crystal, case, method, remark, result
HI(ads) + O(ads) → OH(ads) + I(ads) on Al/Rh-terminated RhAl(110), -, RPBE//rev-vdW-DF2, not checked against measurements, reaction energy at infinite separation of the adsorbed species -1.41 eV
F/Si(100)-(2×1) with F-Si-Si-F dimers, "etch step (*Si)CF3 + HF(g) → *SiF + CHF3(g) (HF breaking the last C-Si back bond; once the site has reacted with 2 F2; C in place of the reacting Si atom), simulation cell of 1.18 nm²", HSE06-D3(BJ)//r2SCAN+rVV10 with a CCSD(T) cluster correction, not checked against measurements; may include the relief of strain in an etched pit, energy of reaction for infinitely separated reactants and products -1.57 eV; E(adsorbed products) − E(separated reactants) -1.79 eV; desorption energy of the gas-phase product 0.22 eV
"reaction SiFI3(a) → SiFI2(a) + I(a) on δ-Ni2Si(100), Ni termination, b < a < c axis convention", -, r2SCAN+rVV10//rev-vdW-DF2, not checked against measurements, reaction energy at infinite separation of the adsorbed species -2.27 eV
"Cu (111), bare", "reaction [C6H5S]* + RuO4 → [C6H5S]ORuO3* at a full inhibitor layer of benzenethiol (bound by PhSH → C6H5S* + ½ H2; 5.4 per nm²), less one molecule per cell,, A = 1.48 nm² per cell", optB88-vdW//r2SCAN+rVV10, not checked against measurements, energy change of reaction from isolated reactants to adsorbed products -1.52 eV
amorphous SiO2 with 4.1 OH per nm², "reaction [C4H12NSi]* + Ru(cymene)(chd) → [C4H12NSi]Ru(cymene)* + chd (Ru(cymene)(chd) = (1,3-cyclohexadiene)(p-cymene)ruthenium) at a full inhibitor layer of bis(dimethylamino)dimethylsilane (bound by SiMe2(NMe2)2 + H* → SiC4H12N* + C2H7N; 2.1 per nm²), 1.45 nm² cell", ωB97M-V//r2SCAN+rVV10, not checked against measurements; a spectator ligand has slipped on or left its metal; one patch of a glass that a learned potential made; the slab has a lower form, "reaction energy including product desorption, relative to the separated reactants 2.57 eV"
SiH2Cl* → SiH2* + Cl* on the Si-terminated Mo3Si(110) surface, -, rev-vdW-DF2, not checked against measurements, reaction energy at infinite separation of the adsorbed species -0.08 eV
surface decomposition of CH2N* to HCN* + H* on the Si termination of TiSi2(111) in the C54 phase, -, r2SCAN+rVV10//rev-vdW-DF2, not checked against measurements, reaction energy at infinite separation of the adsorbed species 0.15 eV
reaction Ni(Cp)* → Ni* + (Cp)* on Si-terminated NiSi2(111), -, optB88-vdW//rev-vdW-DF2, this method puts whole depositions too far uphill, reaction energy at infinite separation of the adsorbed species 0.23 eV